Calculated properties

PET-OMat-S (machine-learned potential) predicts that hcp Ir [P63/mmc] has a frequency of the lowest Γ-point optical mode (negative values denote imaginary frequencies) of 108.7 cm-1.

PET-OMat-S (machine-learned potential) predicts that In2AlAsSb2 [P3m1] (+3% biaxial strain in the (0001) plane) has a frequency of the lowest Γ-point optical mode (negative values denote imaginary frequencies) of 35.57 cm-1.

MACE-MPA-0 (machine-learned potential) gives NbMo3C2N2 [P3m1] a frequency of the lowest Γ-point optical mode (negative values denote imaginary frequencies) of 75.60 cm-1.

PET-MAD-S 1.6 (machine-learned potential) gives PbZnS2 [R-3m] a frequency of the lowest Γ-point optical mode (negative values denote imaginary frequencies) of -30.41 cm-1.

Buckingham (force field) gives trigonal TiO2 (titanium dioxide) [P3221] (-0.8% (0001) biaxial strain) a frequency of the lowest Γ-point optical mode (negative values denote imaginary frequencies) of 52.92 cm-1.

CHGNet 0.3.0 (machine-learned potential) predicts that trigonal AlBN2 [P3m1] (uniaxial strain ∥ [0001]: -1.2%) has a frequency of the lowest Γ-point optical mode (negative values denote imaginary frequencies) of 166.2 cm-1.

PET-OMat-S (machine-learned potential) gives TiTaN2 [P-3m1] a frequency of the lowest Γ-point optical mode (negative values denote imaginary frequencies) of 166.0 cm-1.

PW91 gives α-magnesium bismuthide a frequency of the lowest Γ-point optical mode (negative values denote imaginary frequencies) of 49.45 cm-1.